Calculated properties

With BEEF-vdW, we obtain for Sn₂CdO₂Cl₂ (space group C2/m) a heat of formation of -1.30 eV atom⁻¹.
Calculations on magnesium hydride (space group Pnma) with DFT-PBEsol yield a bulk modulus B of 66 GPa. When MgH2 (distorted CaF2 type) is measured, the bulk modulus is 47.4 GPa.
Calculations on rubidium dichloroiodide (space group P6₃/mmc) with DFT (LDA) yield a mean atomic volume of 41.8 Å³ per atom.
Calculations on zinc-blende beryllium telluride with DFT-PBEsol yield a κl,avg (300 K) of 85.51 W m-1 K-1 and an orientation-averaged phonon thermal conductivity at 300 K for isotopically pure material of 176.3 W m-1 K-1.
Calculations on Cu₂CdZrS₂Se₂ (space group Fmm2) with DFT-r2SCAN yield a mean atomic volume of 22.8 Å³ per atom.
Calculations on LaInAl (space group P6₃/mmc) with rVV10 (remark: doubtful) yield a mean density of states in a window of roughly ±0.2 eV centred on EF of 0.624 states/eV per atom.
Calculations on AgAlGeSe₄ (space group I4̄) with r2SCAN+D3(BJ) (remark: doubtful: it includes the strain energy of another functional's geometry) yield a heat of formation of -0.54 eV atom⁻¹.
With PET-OMAD-S (machine-learned potential), we obtain for scheelite-type BaWO4 (space group I41/a) a bulk modulus B of 60 GPa. Experimentally, BaWO4 (I41/a) has a bulk modulus of 57 GPa.
With MACE-MPA-0 (machine-learned potential), we obtain for LiAgMgSiSe₃Te (space group P1) a heat of formation of -0.67 eV atom⁻¹.
With DFT-r2SCAN, we obtain for AcLaTl2Se2S2 (space group P2/m) a cell parameter a of 7.667 Å, a unit-cell edge length b of 4.426 Å, a lattice parameter c of 7.994 Å, a volumetric mass density of 6.455 g cm⁻³, an avg. NN distance rNN of 3.054 Å and an angle between the a and c axes of the conventional cell of 109.0 degrees.
Calculations on LaAgBi₂ (space group P4/nmm) with PET-OMat-S (machine-learned potential) yield a Hill shear modulus of 26.17 GPa, a VRH-averaged elastic modulus E of 66.91 GPa, a C11 of 85.93 GPa, a C12 of 40.26 GPa, a C13 of 35.64 GPa and a C33 of 64.08 GPa.
Calculations on VInO2 (space group R-3m) with vdW-DF-C09 yield a total magnetic moment per atom of 0.40 μB per atom.
With rev-vdW-DF2, we obtain for B2 ScZn a mean density of states in a window of roughly ±0.2 eV centred on EF of 0.992 states/eV per atom, a mean Fermi velocity ⟨vF⟩ of 3.275 10⁵ m/s, a Hill shear modulus of 43.81 GPa, a VRH-averaged elastic modulus E of 110.5 GPa, a C11 of 108.1 GPa and a C12 of 61.51 GPa.
Calculations on Ga4N2PAs (space group Pm) with DFT-PBEsol yield a lowest zone-center optical phonon frequency (negative if imaginary) of 58.44 1/cm.
Calculations on MgZn₂O₃ (space group P3̄m1) with DFT-PBEsol yield a Hill shear modulus of 80.25 GPa, a VRH-averaged elastic modulus E of 209.3 GPa, a C11 of 302.8 GPa, a C12 of 120.9 GPa and a C13 of 111.0 GPa.
With DFT-r2SCAN, we obtain for strontium indate (space group P2₁/m) a calculated lowest direct band-gap energy E_dir of 2.785 eV. Measurements on SrIn2O4 (tunnel structure, Pnma) find a band gap of 3.6 eV.
Calculations on CaMg2Te3 (space group Immm) with DFT-PBEsol yield an aggregate shear-wave velocity VS of 2.425 km s⁻¹ and an elastic-constant Debye temperature TD of 265.0 K.
With DFT (LDA), we obtain for TiCoSi (space group P4/nmm) (at 15 GPa) a mean atomic volume of 11.8 Å³ per atom.
With DFT-r2SCAN, we obtain for NbNi₂Zn (space group P4/mmm) a mean atomic volume of 12.8 Å³ per atom.
With DFT-r2SCAN, we obtain for Mg₃Zn₃S₂Se₄ (space group Cm) (+2% uniaxial strain along [010], other dimensions held) (remark: without LO-TO splitting) a highest phonon wavenumber at q = 0 (without LO–TO splitting) of 339 1/cm.
With DFT-r2SCAN, we obtain for Mg6LaHf (space group P4/mmm) a phonon-induced electrical resistivity parallel to the basal plane at 300 K of 30.64 uOhm cm, a phonon contribution to the c-axis resistivity at 300 K of 26.97 uOhm cm, a dimensionless electron–phonon coupling λel-ph of 0.334 and a conduction-electron mean free path at 300 K of 6.939 nm.
Calculations on YMnSi (space group P4/nmm) (on the lattice of LaMnSi) with r2SCAN+D3(BJ) yield a total magnetic moment per atom of 0.66 μB per atom.
Calculations on In₄P₃N (space group Cm) with DFT-PBEsol (remark: without LO-TO splitting) yield a highest phonon wavenumber at q = 0 (without LO–TO splitting) of 460 1/cm.
Calculations on Mg₂SbN (space group R3̄m) with RPA@r2SCAN yield a heat of formation of -0.68 eV atom⁻¹.
With DFT-r2SCAN, we obtain for fluorite-type chromium dioxide a cell parameter a of 4.673 Å, a volumetric mass density of 5.468 g cm⁻³ and an avg. NN distance rNN of 2.023 Å. In the lab, CrO2 (tetragonal, P42/mnm) shows a density of 4.89 g/cm³ (298 K).
Calculations on C40 VSi2 (space group P6422) with PET-OMat-S (machine-learned potential) (remark: without LO-TO splitting) yield a highest phonon wavenumber at q = 0 (without LO–TO splitting) of 423 1/cm.
With DFT-HSE06, we obtain for Y₂TeH₄ (space group R3̄m) a calculated VBM–CBM gap of 1.81 eV.
Calculations on kesterite Ag₂ZnGeS₄ with r2SCAN+rVV10 yield a calculated lowest direct band-gap energy E_dir of 1.415 eV. Measurements on Ag2ZnGeS4 (tetragonal, I-42m) find a band gap of 2.5 eV.
With vdW-DF2, we obtain for Ag2Sn3 (space group P-3m1) a bulk modulus B of 32 GPa.
Calculations on Cd₂HgSeTe₂ (space group Imm2) with PET-OMAD-S (machine-learned potential) (remark: without LO-TO splitting) yield a highest phonon wavenumber at q = 0 (without LO–TO splitting) of 169 1/cm.
Calculations on CaRh2Sn2 (space group Fmmm) with DFT-PBEsol yield a mean density of states in a window of roughly ±0.4 eV centred on EF of 0.440 states/eV per atom and a maximum zone-centre vibrational frequency of the computational cell of 240.5 1/cm.
With DFT-HSE06, we obtain for Rh₃NiGa₂ (space group P3̄m1) a calculated VBM–CBM gap of 0.00 eV.